Simulation summary

[HSE12s] orthorhombic LaPdZn (Pnma), +2% [001] uniaxial strain, lateral dimensions fixed: density of states within about 0.4 eV of the Fermi level = 0.532 states/eV per atom
[HSE06] rhombohedral ordered In0.5Ga0.5F3 (R-3): calculated band gap = 6.9 eV
[r²SCAN] trigonal CsRbPtC2 (P3m1): formation energy = -0.2 eV/atom
[PBEsol] Ba2AuN (Cmcm), -1% biaxial strain in the (001) plane: energy relative to the unstrained cell = 1.102 meV/atom, mean in-plane stress, positive in tension = -0.754 GPa
[HSE06] triclinic TeSe3O (P1), +3% biaxial strain parallel to (001): calculated band gap = 1.8 eV
[r²SCAN] Ti4CoCu8Al3 (P4/mmm), -0.8% biaxial strain in the (001) plane: density of states within about 0.4 eV of the Fermi level = 0.550 states/eV per atom, spin polarisation near the Fermi level = 2.46 %, largest spin moment on one atom = 1.807 μB
[PBEsol+U] tetragonal GdNiSi (I4_1md): density of states within about 0.2 eV of the Fermi level = 0.725 states/eV per atom, spin polarisation near the Fermi level = 7.26 %, largest spin moment on one atom = 6.934 μB
[PBEsol] MgIn2SnN4 (I-42m): volume = 15 Å³/atom
[r²SCAN] tetragonal AgCu2Al (P4/mmm): density = 7.965 g/cm³, mean distance to the nearest neighbour = 2.650 Å, lattice constant a = 3.903 Å, lattice constant c = 3.584 Å, mean distance from the Ag site to its 12 nearest neighbours = 2.686 Å
[r²SCAN] tetragonal LuCoGa5 (P4/mmm): formation energy = -0.4 eV/atom
[r²SCAN] monoclinic AlAu7 (P2/m): density of states within about 0.2 eV of the Fermi level = 0.313 states/eV per atom
[SevenNet-l3i5 (machine-learned potential)] tetragonal ZrVNi2Ge4 (P4mm): lowest optical phonon at the zone centre (negative if imaginary) = 79.41 cm⁻¹